Computed values

1. rearranged form of bare C54-TiSi2(001), after adsorbing 3.8 Br per nm², removal of one surface atom as TiBr(g), 1.57 nm² cell: r²SCAN+rVV10 (remark: not checked against measurements; a rebuilt layer, which a real surface needn't reach; an upper bound) E_rem, lowest value among the sites found, any ligands sourced from the surface 5.94 eV